DFT results

- B6N3As2Sb (Cm): r2SCAN formation energy 0.14 eV per atom
- LiO₄Re (I4₁cd): PBEsol formation energy -1.89 eV per atom [experimental value: LiO4Re (phase not stated): formation enthalpy = -253.4 kcal/mol (298 K)]
- ordered Sc₀.₇₅Al₀.₂₅N (P2/m): PET-OMAD-S (machine-learned potential) formation energy -1.84 eV per atom
- HfTiZr2Se2Te6 (P1): PET-OMat-S (machine-learned potential) (remark: doubtful: it includes the strain energy of another functional's geometry) formation energy -0.93 eV per atom